Computed values

Calculations on La5C in R-3m with DFT-PBEsol yield a calculated band gap of 0.00 eV. Calculations on InNbZr in I4mm with PET-OMat-S (machine-learned potential) yield a formation energy of -0.05 eV/atom. With DFT-r2SCAN, we obtain for SrSnO3 (strontium stannate) in Imma (+2.25% shear deformation between [001] and [100]) a mean distance to the nearest neighbour of 2.144 Å, a shortest distance from Sr to its first shell of neighbours of 2.509 Å and a longest distance from Sr to its first shell of neighbours of 2.646 Å. Calculations on RuCu4 in R-3m with DFT-PBEsol yield a lowest optical phonon at the zone centre (negative if imaginary) of 70.32 cm⁻¹. With DFT (LDA), we obtain for AsGa3InNP2 in Pmm2 (biaxially strained by +1.5% in the (001) plane) a volume of 19.3 Å³/atom. With r²SCAN+D3(BJ), we obtain for ordered In0.5Ga0.5P0.5Sb0.5 in R3m a density of states within about 0.2 eV of the Fermi level of 0.102 states/eV per atom. With BEEF-vdW, we obtain for LiSbTe2 in P4mm (remark: doubtful: the gap is so narrow that the bands may be inverted) a hole mass (harmonic mean over directions) of 0.265 m_e. Calculations on C4PtSi4Sn in P3m1 (biaxially strained by +0.5% in the (11-20) plane) with DFT-r2SCAN yield a density of states within about 0.2 eV of the Fermi level of 0.134 states/eV per atom, an energy relative to the unstrained cell of 0.769 meV/atom and a mean in-plane stress, positive in tension of 2.019 GPa.